{"formula": "SiHMe3 adsorbed on bare Ru(0001)", "case": "intact molecule, surface coverage 0.99 nm^-2", "xc": "r2SCAN+rVV10", "remark": "this method missed its lab check; at best metastable, as a reacted form is lower in r2SCAN+rVV10", "binding energy to the surface (negative if bound) [eV]": -0.57}